First-principles data

Q: What does band alignment (HSE06, as a correction to r2SCAN+rVV10) give for a (1 2 0)-oriented O6WY2 surface [#19] (remark: about 0.3 eV less on a face of like energy)?
A: The HSE06 barrier height min(Φ_e, Φ_h) from TiO2 (rutile) is -0.48 eV and the HSE06 hole injection barrier from rutile TiO2 is -0.48 eV.

Task: estimate the band alignment (HSE06, as a correction to r2SCAN+rVV10) result for a (0 0 1)-oriented Br3ITh surface [#12] (remark: the crystal distorts in a learned potential).
Answer: HSE06 barrier height min(Φ_e, Φ_h) from TiO2 (rutile) -1.04 eV, HSE06 hole injection barrier from rutile TiO2 -1.04 eV and CBO with respect to rutile TiO2 (HSE06, lowest-energy surface) 1.26 eV